Calculated properties

Within HSE06, Fe2O(AsO4) (C2/c) is found to have a theoretical direct gap Eg^dir of 1.39 eV and a D_calc of 4.60 g/cm3. Within HSE06, P4S3 (R3m) is found to have a theoretical direct gap Eg^dir of 3.67 eV. Li3CaCuTe3 (P21/m) was studied in HSE06, where its theoretical direct gap Eg^dir equals 2.61 eV. Within HSE06, BPO4 (F-43m) is found to have a theoretical direct gap Eg^dir of 7.74 eV and a D_calc of 2.22 g/cm3. In experiments on BPO4 (tetragonal, I-4), the density is 2.807 g/cm³ (X-ray density, hydrothermally grown). MnFeVF6 (C2) was studied in r2SCAN+U, where its theoretical direct gap Eg^dir equals 2.18 eV. GaAl2BN4 (Pmn21) was studied in r2SCAN, where its theoretical direct gap Eg^dir equals 4.28 eV. Hf2O3(CO3) (P321) was studied in HSE06, where its theoretical direct gap Eg^dir equals 6.31 eV. BaFe2O3 (I41/amd) was studied in HSE06, where its theoretical direct gap Eg^dir equals 2.15 eV, its D_calc equals 5.30 g/cm3 and its signed distance to the hull of all other phases (positive above) equals 107 meV/atom. Mg3RuO5 (Imma) was studied in r2SCAN, where its theoretical direct gap Eg^dir equals 0.46 eV. Na2Sn2Se3 (C2/c) was studied in HSE06, where its theoretical direct gap Eg^dir equals 2.01 eV and its theoretical energy gap including spin-orbit interaction equals 1.80 eV. ScAl3C3 (P63/mmc) was studied in HSE06, where its theoretical direct gap Eg^dir equals 2.30 eV. Na4WO5 (P-1) was studied in r2SCAN, where its theoretical direct gap Eg^dir equals 3.96 eV. Within HSE06, orthorhombic perovskite TbFeO3 (remark: 4f levels left out) is found to have a theoretical direct gap Eg^dir of 3.62 eV and a theoretical energy gap including spin-orbit interaction of 3.62 eV. Al2WO6 (P42/mnm) was studied in HSE06, where its theoretical direct gap Eg^dir equals 3.05 eV. Within HSE06, Cu2FeGaS4 (I-42m) is found to have a theoretical direct gap Eg^dir of 1.44 eV and a theoretical energy gap including spin-orbit interaction of 1.34 eV. HgZnAs4 (P41) was studied in HSE06, where its theoretical direct gap Eg^dir equals 1.10 eV. Within HSE06, La2Pa2O7 (Fd-3m) is found to have a theoretical direct gap Eg^dir of 1.04 eV. Within r2SCAN, TbTiVN4 (P212121) (remark: 4f levels left out) is found to have a theoretical direct gap Eg^dir of 1.72 eV. Zr7O10(NO)F9 (P3c1) was studied in HSE06, where its theoretical direct gap Eg^dir equals 1.39 eV, its D_calc equals 4.32 g/cm3 and its signed distance to the hull of all other phases (positive above) equals 184 meV/atom. Cs9(CN)2I7 (Immm) was studied in HSE06, where its theoretical direct gap Eg^dir equals 5.07 eV. YScF6 (P21/m) was studied in r2SCAN, where its theoretical direct gap Eg^dir equals 6.58 eV. Ni2InAlO5 (P21) was studied in r2SCAN+U, where its theoretical direct gap Eg^dir equals 2.35 eV. Within HSE06, SbAsS3 (P21/c) is found to have a theoretical direct gap Eg^dir of 2.80 eV and a theoretical energy gap including spin-orbit interaction of 2.67 eV. As measured, SbAsS3 (amorphous) has an optical gap of 1.93 eV (film, 298 K, indirect allowed Tauc fit, as-prepared, optical transmission). GeW2S6 (C2) was studied in r2SCAN+rVV10, where its theoretical direct gap Eg^dir equals 1.39 eV.